| formula | symmetry | case | theory | remark | result |
|---|---|---|---|---|---|
| NiAlGa | Amm2 | on the lattice of NiZnGa | r2SCAN | - | density of states within about 0.2 eV of the Fermi level 0.352 states/eV per atom |
| La3SbTe2 | Immm | - | LDA | - | density of states within about 0.2 eV of the Fermi level 0.592 states/eV per atom |
| GaInPSb | R3m | - | HSE06 | - | density of states within about 0.2 eV of the Fermi level 0.036 states/eV per atom |
| TaRuFe4 | F-43m | - | TPSS | - | density of states within about 0.2 eV of the Fermi level 1.196 states/eV per atom; spin polarisation near the Fermi level -21.37 %; largest spin moment on one atom 1.950 μB |
| CuAgIn4 | P4/mmm | on the lattice of AuAgIn4 | HSE06 | - | density of states within about 0.2 eV of the Fermi level 0.356 states/eV per atom |
| La2PTe | P4/mmm | lattice parameters set to La2AsTe values | SCAN | - | density of states within about 0.2 eV of the Fermi level 0.389 states/eV per atom; mean Fermi velocity 6.799 10⁵ m/s |
| In5Sr | P6/mmm | - | r2SCAN | - | density of states within about 0.2 eV of the Fermi level 0.470 states/eV per atom |
| Ni4PtZr | F-43m | - | HSE06 | - | density of states within about 0.2 eV of the Fermi level 0.573 states/eV per atom; shear modulus (Hill average) 97.25 GPa; Young's modulus (Hill average) 253.6 GPa; elastic constant C11 341.1 GPa; elastic constant C12 153.0 GPa; elastic constant C44 99.45 GPa |
| C11b AlCr2 | I4/mmm | -0.8% isotropic strain within the (110) plane | HSE06 | - | density of states within about 0.2 eV of the Fermi level 0.459 states/eV per atom; mean Fermi velocity 4.979 10⁵ m/s; energy relative to the unstrained cell 2.258 meV/atom; mean in-plane stress, positive in tension -3.576 GPa |
| IrRh3 | I4/mmm | - | r2SCAN | - | density of states within about 0.2 eV of the Fermi level 1.131 states/eV per atom; mean Fermi velocity 5.189 10⁵ m/s; Drude plasma energy (mean over directions) 8.821 eV; Drude plasma energy (in the basal plane) 9.000 eV; Drude plasma energy (along c) 8.451 eV; resistivity times mean free path, ρλ (mean over directions) 4.114 10⁻¹⁶ Ω m² |
| AlCNb2 | R-3m | +1.5% isotropic strain within the (0001) plane | optB88-vdW | - | density of states within about 0.2 eV of the Fermi level 0.534 states/eV per atom; mean Fermi velocity 4.177 10⁵ m/s |
| B2Ni2Zr | I4/mmm | - | rVV10 | - | density of states within about 0.2 eV of the Fermi level 0.580 states/eV per atom |
| Cu3Ir2Pt | P-6m2 | +0.75% isotropic strain within the (0001) plane | optB88-vdW | - | density of states within about 0.2 eV of the Fermi level 1.137 states/eV per atom; energy relative to the unstrained cell 2.396 meV/atom; mean in-plane stress, positive in tension 2.978 GPa |
| AsCaCuN | P4/nmm | - | HSE06 | - | density of states within about 0.2 eV of the Fermi level 0.163 states/eV per atom; shear modulus (Hill average) 46.86 GPa; Young's modulus (Hill average) 120.1 GPa; elastic constant C11 134.8 GPa; elastic constant C12 54.92 GPa; elastic constant C13 61.15 GPa |
| C4MoSi2W | P3m1 | +1% strain applied along the [0001] axis | OFR2 | - | density of states within about 0.2 eV of the Fermi level 0.415 states/eV per atom; energy relative to the unstrained cell 1.375 meV/atom; uniaxial stress, positive in tension 4.055 GPa |
| MgRh5 | R32 | +1.2% isotropic strain within the (0001) plane | HSE12s | - | density of states within about 0.2 eV of the Fermi level 0.942 states/eV per atom; energy relative to the unstrained cell 4.494 meV/atom; mean in-plane stress, positive in tension 4.553 GPa |
| AlCuMo | Fmmm | - | HSEsol | - | density of states within about 0.2 eV of the Fermi level 0.322 states/eV per atom |
| F6Na3Zn | R3 | - | HSE06 | doubtful: the average over energy may be far from the value at the Fermi level itself, and can even change the other way | density of states within about 0.2 eV of the Fermi level 0.920 states/eV per atom |
| Al3InN2P2 | P3m1 | - | r2SCAN | - | density of states within about 0.2 eV of the Fermi level 0.074 states/eV per atom |
| HfLaNi2 | Amm2 | - | optB86b-vdW | - | density of states within about 0.2 eV of the Fermi level 0.804 states/eV per atom; mean Fermi velocity 3.364 10⁵ m/s |
| indium(I) selenide (In2Se) | R-3m | - | r2SCAN | - | density of states within about 0.2 eV of the Fermi level 0.298 states/eV per atom |
| rock-salt InN | Fm-3m | +1% uniaxial strain along [111], other dimensions held | PBEsol | - | density of states within about 0.2 eV of the Fermi level 0.031 states/eV per atom; energy relative to the unstrained cell 1.327 meV/atom; uniaxial stress, positive in tension 3.373 GPa |
| Hf3AuCu2 | P4/mmm | - | vdW-DF-cx | - | density of states within about 0.2 eV of the Fermi level 1.147 states/eV per atom |
| AuNbTaTi | P4mm | lattice parameters set to HfTiNbAu values | r2SCAN | - | density of states within about 0.2 eV of the Fermi level 0.910 states/eV per atom; mean Fermi velocity 3.547 10⁵ m/s |
| Al3Co2Ni | C2/m | - | BEEF-vdW | - | density of states within about 0.2 eV of the Fermi level 0.485 states/eV per atom |
| Ag2BaNi3 | P6/mmm | lattice parameters set to BaPt3Ag2 values | WC | - | density of states within about 0.2 eV of the Fermi level 1.145 states/eV per atom; spin polarisation near the Fermi level -49.24 %; largest spin moment on one atom 0.234 μB |
| AgCu | Pmmn | - | mBEEF | - | density of states within about 0.2 eV of the Fermi level 0.283 states/eV per atom; mean Fermi velocity 10.28 10⁵ m/s |
| AgO2Sr | P4/mmm | - | HISS | - | density of states within about 0.2 eV of the Fermi level 0.122 states/eV per atom; shear modulus (Hill average) 55.26 GPa; Young's modulus (Hill average) 142.1 GPa; elastic constant C11 286.7 GPa; elastic constant C12 125.6 GPa; elastic constant C13 27.43 GPa |
| Ag4Ga2ScZr | P-6m2 | - | r2SCAN | - | density of states within about 0.2 eV of the Fermi level 0.296 states/eV per atom |
| Al2BiGa3P4 | R3m | - | LDA | - | density of states within about 0.2 eV of the Fermi level 0.107 states/eV per atom |
| Ca2MnO3 | Immm | lattice parameters set to Ca2CuO3 values | r²SCAN+rVV10 | - | density of states within about 0.2 eV of the Fermi level 0.127 states/eV per atom; spin polarisation near the Fermi level -3.78 %; largest spin moment on one atom 3.073 μB |
| AuCu I | - | - | r²SCAN+SOC | - | density of states within about 0.2 eV of the Fermi level 0.276 states/eV per atom; mean Fermi velocity 9.613 10⁵ m/s |